Computed values

SrNiSiN [P4/nmm, tetragonal]
functional: r2SCAN
average Sr Bader charge: 1.47 e
average Ni Bader charge: -0.46 e
average Si Bader charge: 1.09 e
average N Bader charge: -2.11 e

ordered Mg0.5Zn0.5Al2 [Pmmm, orthorhombic]
functional: r2SCAN
average Mg Bader charge: 1.50 e
average Zn Bader charge: -0.56 e
average Al Bader charge: -0.24 e

ordered Hf0.5Zr0.5AuGe2 [P4mm, tetragonal]
functional: r2SCAN
average Hf Bader charge: 1.59 e
average Zr Bader charge: 1.54 e
average Au Bader charge: -0.52 e
average Ge Bader charge: -0.52 e

lithium uranium titanium sulfide (LiUTiS4) [Imma, orthorhombic]
functional: r2SCAN
average Li Bader charge: 0.90 e
average U Bader charge: 2.09 e
average Ti Bader charge: 1.75 e
average S Bader charge: -1.18 e

CuCo4GaSe8 [F-43m]
functional: r2SCAN
average Cu Bader charge: 0.44 e
average Co Bader charge: 0.62 e
average Ga Bader charge: 1.01 e
average Se Bader charge: -0.49 e

strontium yttrium chromium oxide (Sr3YCr2O8) [P1, triclinic]
functional: r²SCAN+U
average Sr Bader charge: 1.58 e
average Y Bader charge: 2.20 e
average Cr Bader charge: 1.95 e
average O Bader charge: -1.36 e

Ba3Ag3In [Cmcm]
functional: r2SCAN
average Ba Bader charge: 1.11 e
average Ag Bader charge: -0.86 e
average In Bader charge: -0.74 e

Ba2IrAl2 [R-3m]
functional: r2SCAN
average Ba Bader charge: 0.75 e
average Ir Bader charge: -4.16 e
average Al Bader charge: 1.33 e

strontium magnesium iridium germanide (Sr2MgIr4Ge3) [P-4m2, tetragonal]
functional: r2SCAN
average Sr Bader charge: 1.40 e
average Mg Bader charge: 1.56 e
average Ir Bader charge: -1.24 e
average Ge Bader charge: 0.21 e

W18O49 [P2/m]
functional: r²SCAN+U
average W Bader charge: 3.08 e
average O Bader charge: -1.13 e

Sr6PS4 [Cmcm]
functional: r²SCAN+rVV10
average Sr Bader charge: 1.43 e
average P Bader charge: -2.10 e
average S Bader charge: -1.55 e

PtZnSb [F-43m]
functional: r2SCAN
average Pt Bader charge: -1.13 e
average Zn Bader charge: 0.60 e
average Sb Bader charge: 0.53 e